Calculated properties

formula  symmetry  case  functional  result
Al3ScO6  R-3  -  GGA-PBEsol  elastic constant C33 296.3 GPa; elastic constant C44 110.2 GPa; ν (Hill average) 0.323; longitudinal sound speed in the polycrystalline material 9.164 km/s; transverse elastic wave velocity in the polycrystal 4.688 km/s; Debye temperature (elastic) 733.3 K
BaO₆TeW  P3  -  GGA-PBEsol  elastic constant C33 42.81 GPa; elastic constant C44 28.57 GPa; ν (Hill average) 0.326; longitudinal sound speed in the polycrystalline material 3.508 km/s; transverse elastic wave velocity in the polycrystal 1.781 km/s; Debye temperature (elastic) 235.4 K
In₂S₂Se  R3̄m  -  LDA  elastic constant C33 49.21 GPa; elastic constant C44 21.89 GPa; ν (Hill average) 0.266
S₆Sn₂Zr  P3̄m1  using the ZrSn₂Se₆ cell parameters  r²SCAN+D3(BJ)  elastic constant C33 3.99 GPa; elastic constant C44 5.57 GPa; ν (Hill average) 0.126
BGaV₂  P6₃/mmc  using the V₂GaC cell parameters  GGA-PBEsol  elastic constant C33 350.3 GPa; elastic constant C44 169.5 GPa; ν (Hill average) 0.251; longitudinal sound speed in the polycrystalline material 7.596 km/s; transverse elastic wave velocity in the polycrystal 4.381 km/s; Debye temperature (elastic) 639.9 K
La2AsTe  P63/mmc  -  GGA-PBEsol  elastic constant C33 108.7 GPa; elastic constant C44 51.46 GPa; ν (Hill average) 0.279; longitudinal sound speed in the polycrystalline material 4.145 km/s; transverse elastic wave velocity in the polycrystal 2.294 km/s; Debye temperature (elastic) 242.5 K
Cs2AgPbBr5Cl  I4mm  -  r²SCAN  elastic constant C33 44.22 GPa; elastic constant C44 9.65 GPa; ν (Hill average) 0.322; longitudinal sound speed in the polycrystalline material 2.905 km/s; transverse elastic wave velocity in the polycrystal 1.488 km/s; Debye temperature (elastic) 151.7 K
AgCo₂Sb₄  R3̄m  -  r²SCAN  elastic constant C33 130.3 GPa; elastic constant C44 38.13 GPa; ν (Hill average) 0.349; longitudinal sound speed in the polycrystalline material 4.060 km/s; transverse elastic wave velocity in the polycrystal 1.953 km/s; Debye temperature (elastic) 240.3 K
CsCuC2  P4/mmm  -  GGA-PBEsol  elastic constant C33 287.7 GPa; elastic constant C44 0.77 GPa; median energy of optical excitations 4.381 eV; ν (Hill average) 0.307
Al₅NbRh  P4/mmm  -  GGA-PBEsol  elastic constant C33 249.5 GPa; elastic constant C44 78.97 GPa; ν (Hill average) 0.276; longitudinal sound speed in the polycrystalline material 6.816 km/s; transverse elastic wave velocity in the polycrystal 3.792 km/s; Debye temperature (elastic) 499.2 K
PdZr  P4/nmm  using the NbPd cell parameters  r²SCAN  elastic constant C33 311.1 GPa; elastic constant C44 91.65 GPa; ν (Hill average) 0.365
Bi₄SSc₅  I4/mmm  -  r²SCAN  elastic constant C33 146.1 GPa; elastic constant C44 29.85 GPa; ν (Hill average) 0.252; longitudinal sound speed in the polycrystalline material 4.076 km/s; transverse elastic wave velocity in the polycrystal 2.346 km/s; Debye temperature (elastic) 264.0 K
ScOF (scandium oxyfluoride)  R3̄m  -  HSE  elastic constant C33 167.9 GPa; elastic constant C44 107.9 GPa; ν (Hill average) 0.316; longitudinal sound speed in the polycrystalline material 7.713 km/s; transverse elastic wave velocity in the polycrystal 4.004 km/s; Debye temperature (elastic) 602.9 K
Rh2Al2Sn  P-3m1  -  r²SCAN  elastic constant C33 254.3 GPa; elastic constant C44 57.57 GPa; ν (Hill average) 0.314; longitudinal sound speed in the polycrystalline material 5.732 km/s; transverse elastic wave velocity in the polycrystal 2.983 km/s; Debye temperature (elastic) 388.6 K
Sc4Co2NiZn  R-3m  -  HSE  elastic constant C33 195.4 GPa; elastic constant C44 50.18 GPa; ν (Hill average) 0.295; longitudinal sound speed in the polycrystalline material 5.776 km/s; transverse elastic wave velocity in the polycrystal 3.115 km/s; Debye temperature (elastic) 411.2 K
ordered Mg₀.₅Cd₀.₅S  P3̄m1  -  r²SCAN  elastic constant C33 170.5 GPa; elastic constant C44 18.42 GPa; ν (Hill average) 0.333; longitudinal sound speed in the polycrystalline material 5.246 km/s; transverse elastic wave velocity in the polycrystal 2.624 km/s; Debye temperature (elastic) 327.4 K
SnBr₂ (tin(II) bromide)  P3̄m1  using the GeBr₂ cell parameters  r²SCAN+rVV10  elastic constant C33 58.17 GPa; elastic constant C44 18.24 GPa; ν (Hill average) 0.363
Ga₅LuNi  P4/mmm  -  HSE  elastic constant C33 181.1 GPa; elastic constant C44 30.27 GPa; ν (Hill average) 0.280; longitudinal sound speed in the polycrystalline material 4.258 km/s; transverse elastic wave velocity in the polycrystal 2.353 km/s; Debye temperature (elastic) 304.3 K
Ag₂CdCu₂InSc₂  P4̄m2  -  HSE  elastic constant C33 102.1 GPa; elastic constant C44 60.97 GPa; ν (Hill average) 0.348; longitudinal sound speed in the polycrystalline material 4.165 km/s
Cs₂ScSe₄Y  P3̄m1  using the Cs₂YScS₄ cell parameters  HSE  elastic constant C33 120.0 GPa; elastic constant C44 39.15 GPa; ν (Hill average) 0.289; longitudinal sound speed in the polycrystalline material 4.402 km/s; transverse elastic wave velocity in the polycrystal 2.397 km/s; Debye temperature (elastic) 264.1 K
AlBi₂Se₄  R3̄m  using the InBi₂Se₄ cell parameters  r²SCAN+rVV10  elastic constant C33 22.47 GPa; elastic constant C44 12.37 GPa; ν (Hill average) 0.249
CsHF₂ (cesium hydrogen difluoride)  P6₃/mmc  -  HSE  elastic constant C33 25.73 GPa; elastic constant C44 0.91 GPa; ν (Hill average) 0.422
BCaLiN₂  I4̄m2  -  AM05+U  elastic constant C33 94.44 GPa; elastic constant C44 6.25 GPa; ν (Hill average) 0.402; longitudinal sound speed in the polycrystalline material 6.692 km/s; transverse elastic wave velocity in the polycrystal 2.707 km/s; Debye temperature (elastic) 361.7 K
Au₄GePd₄  I4/mmm  -  r²SCAN  elastic constant C33 161.5 GPa; elastic constant C44 36.83 GPa; ν (Hill average) 0.406; longitudinal sound speed in the polycrystalline material 3.611 km/s; transverse elastic wave velocity in the polycrystal 1.438 km/s; Debye temperature (elastic) 191.6 K
CS₂ (carbon disulfide)  P4₂/mnm  -  rVV10  elastic constant C33 11.26 GPa; elastic constant C44 3.31 GPa
P₆Sc₈Ti  R3̄  under 1.5 GPa pressure  GGA-PBEsol  elastic constant C33 81.16 GPa; elastic constant C44 69.08 GPa; ν (Hill average) 0.261; longitudinal sound speed in the polycrystalline material 6.334 km/s; transverse elastic wave velocity in the polycrystal 3.600 km/s; Debye temperature (elastic) 446.7 K
Rb2Sn2AsBi  P3m1  on the lattice of Rb2Sn2SbBi  r²SCAN  elastic constant C33 28.07 GPa; elastic constant C44 11.56 GPa; ν (Hill average) 0.224; longitudinal sound speed in the polycrystalline material 2.608 km/s; transverse elastic wave velocity in the polycrystal 1.556 km/s; Debye temperature (elastic) 149.7 K
ZnCl2  R-3m  -  optB88-vdW  elastic constant C33 29.18 GPa; elastic constant C44 4.29 GPa; ν (Hill average) 0.303
AlPt₄Zn₃  I4/mmm  -  r²SCAN  elastic constant C33 264.6 GPa; elastic constant C44 81.12 GPa; ν (Hill average) 0.324; longitudinal sound speed in the polycrystalline material 4.565 km/s; transverse elastic wave velocity in the polycrystal 2.330 km/s; Debye temperature (elastic) 321.1 K
HfWMn4  P-3m1  -  GGA-PBEsol  elastic constant C33 416.4 GPa; elastic constant C44 86.83 GPa; ν (Hill average) 0.350; longitudinal sound speed in the polycrystalline material 5.539 km/s; transverse elastic wave velocity in the polycrystal 2.663 km/s; Debye temperature (elastic) 381.8 K
AsGaCl6  R-3  -  GGA-PBEsol  elastic constant C33 74.86 GPa; elastic constant C44 31.92 GPa; ν (Hill average) 0.214; longitudinal sound speed in the polycrystalline material 4.383 km/s; transverse elastic wave velocity in the polycrystal 2.644 km/s; Debye temperature (elastic) 309.9 K
AlGa₄Ir  I4/mcm  -  HSE  elastic constant C33 271.1 GPa; elastic constant C44 20.32 GPa; ν (Hill average) 0.331; longitudinal sound speed in the polycrystalline material 4.484 km/s; transverse elastic wave velocity in the polycrystal 2.254 km/s; Debye temperature (elastic) 294.5 K